Simulation summary

compound	case	method	remark	removal energy (at the easiest site found, with any ligands taken from the surface) [eV]
α-quartz SiO2(10-10) with 7.6 vicinal silanols per nm², after adsorbing 4.6 HCl per nm²	removal of one surface atom as H2O(g), A = 1.31 nm² per surface cell	r2SCAN+rVV10	not checked against measurements; an upper bound	1.04
11.2 H/nm² adsorbed on the initially bare 4H-SiC (11-20) surface	removal of one surface atom as SiH(g), A = 1.07 nm² per surface cell	r2SCAN+rVV10	not checked against measurements; an upper bound	9.73
otherwise bare anatase TiO2(001) slab carrying 10.9 adsorbed HBr per nm²	removal of one surface atom as H2O(g), A = 1.28 nm² per surface cell	RPBE//r2SCAN+rVV10	not checked against measurements; a lower structure may exist; a rebuilt layer, which a real surface needn't reach; an upper bound; the starting surface has a lower form	-0.05
restructured C54 TiSi2(001) with 3.8 Br nm⁻² adsorbed on the initially bare surface	removal of one surface atom as TiBr(g), A = 1.57 nm² per surface cell	r2SCAN+rVV10	not checked against measurements; a rebuilt layer, which a real surface needn't reach; an upper bound	5.94
initially bare diamond(100), with symmetric dimers (2×1), after adsorbing 7.9 HF per nm²	removal of one surface atom as CF(g), A = 1.01 nm² per surface cell	rev-vdW-DF2//r2SCAN+rVV10	not checked against measurements; an upper bound; r2SCAN+rVV10's magnetism here may be an artefact	9.14
initially bare Nb(110), after adsorbing 3.3 Br per nm²	removal of one surface atom as NbBr3(g), 0.92 nm² cell	RPBE//r2SCAN+rVV10	not checked against measurements; an upper bound	7.33
F adsorbed on clean Si(100)-p(2×2) with tilted dimers, 13.5 atoms/nm²	removal of one surface atom as SiF2(g), A = 1.18 nm² per surface cell	rev-vdW-DF2//r2SCAN+rVV10	not checked against measurements; a rebuilt layer, which a real surface needn't reach; an upper bound	1.81
formerly bare c-TaN(100) after exchanging 1.3 N per nm² for O at 2 O per N	removal of one surface atom as Ta(g), A = 0.77 nm² per surface cell	RPBE//r2SCAN+rVV10	not checked against measurements; a rebuilt layer, which a real surface needn't reach; an upper bound; r2SCAN+rVV10's magnetism here may be an artefact; the starting surface has a lower form	11.61
initially bare α-MoO3(010), after adsorbing 10.8 HCl per nm²	removal of one surface atom as H2O(g), 1.29 nm² cell	rev-vdW-DF2//r2SCAN+rVV10	not checked against measurements; a rebuilt layer, which a real surface needn't reach; an upper bound; the slab may be too thin	0.61
partially Cl-substituted Ge(110):H (one H per top Ge atom, 8.8 H nm⁻² exchanged for Cl)	removal of one surface atom as GeCl2(g), A = 1.36 nm² per surface cell	RPBE//r2SCAN+rVV10	not checked against measurements; an upper bound	-0.45
initially bare tetragonal SrTiO3(001), TiO2-ended, after adsorbing 9.9 HF per nm²	removal of one surface atom as TiF4(g), 1.21 nm² cell	RPBE//r2SCAN+rVV10	not checked against measurements; a rebuilt layer, which a real surface needn't reach; an upper bound	2.50
initially bare rutile SnO2(110), after adsorbing 3.1 H per nm²	removal of one surface atom as H2O(g), 1.29 nm² cell	r2SCAN+rVV10	not checked against measurements; a rebuilt layer, which a real surface needn't reach; an upper bound; electrons probably enter the slab's conduction band, so it's sensitive to the cell and method; sensitive to the slab's thickness	2.63
W(110) surface carrying 10.6 adsorbed iodine atoms per nm², with no termination before adsorption	removal of one surface atom as WI2(g), A = 0.85 nm² per surface cell	rev-vdW-DF2//r2SCAN+rVV10	not checked against measurements; a rebuilt layer, which a real surface needn't reach; an upper bound	3.78
OH/H2O-terminated GaN(0001) (3:1, one ligand on every top Ga) after OH-to-Br exchange at 8.6 sites/nm²	removal of one surface atom as GaBr3(g), A = 1.05 nm² per surface cell	rev-vdW-DF2//r2SCAN+rVV10	not checked against measurements; a rebuilt layer, which a real surface needn't reach; an upper bound; the polar slab has an unscreened field; the starting surface has a lower form	2.77
Ag(100) surface carrying 18.1 adsorbed oxygen atoms per nm², with no termination before adsorption	removal of one surface atom as AgO(g), A = 1.33 nm² per surface cell	RPBE//r2SCAN+rVV10	not checked against measurements; a rebuilt layer, which a real surface needn't reach; an upper bound; the slab may be too thin	2.02
GaAs(110) + 8.9 Br/nm² (adsorbed on the bare surface)	removal of one surface atom as GaBr3(g), A = 1.35 nm² per surface cell	r2SCAN+rVV10	not checked against measurements; a rebuilt layer, which a real surface needn't reach; an upper bound	0.96
ZrN(100) + 9.5 O/nm² (adsorbed on the bare surface)	removal of one surface atom as Zr(g), A = 0.84 nm² per surface cell	r2SCAN+rVV10	not checked against measurements; a rebuilt layer, which a real surface needn't reach; an upper bound; the slab may be too thin	11.13
initially bare InP(110), after adsorbing 8.2 Br per nm²	removal of one surface atom as InBr(g), 1.47 nm² cell	RPBE//r2SCAN+rVV10	not checked against measurements; a rebuilt layer, which a real surface needn't reach; an upper bound	1.51
originally adsorbate-free bixbyite In2O3(111) following oxygen-to-fluorine exchange (5.1 O removed per nm², 2 F added per O removed)	removal of one surface atom as InF3(g), A = 1.78 nm² per surface cell	HSE06//r2SCAN+rVV10	not checked against measurements; a rebuilt layer, which a real surface needn't reach; an upper bound	3.84
Ir(100) surface carrying 27.2 adsorbed oxygen atoms per nm², with no termination before adsorption	removal of one surface atom as IrO2(g), A = 1.18 nm² per surface cell	r2SCAN+rVV10	not checked against measurements; a rebuilt layer, which a real surface needn't reach; an upper bound	5.89
CoSi2(111) with an Si-Co-Si surface trilayer, originally bare, with an adsorbed Br density of 12.8 atoms nm⁻²	removal of one surface atom as SiBr4(g), A = 1.10 nm² per surface cell	r2SCAN+rVV10	not checked against measurements; a rebuilt layer, which a real surface needn't reach; an upper bound	0.45
rearranged form of fluorinated α-Al2O3(1-102), with terminal F and bridging F, after adsorbing 1.6 HF per nm²	removal of one surface atom as H2O(g), 1.22 nm² cell	HSE06//r2SCAN+rVV10	not checked against measurements; a rebuilt layer, which a real surface needn't reach; an upper bound	3.15
initially bare Rh(111), after adsorbing 8.0 I per nm²	removal of one surface atom as RhI3(g), 0.75 nm² cell	r2SCAN+rVV10	not checked against measurements; an upper bound; r2SCAN+rVV10's magnetism here may be an artefact	4.56
initially bare Au(111), after adsorbing 4.6 Cl per nm²	removal of one surface atom as Au(g), 0.87 nm² cell	rev-vdW-DF2//r2SCAN+rVV10	not checked against measurements; an upper bound	3.43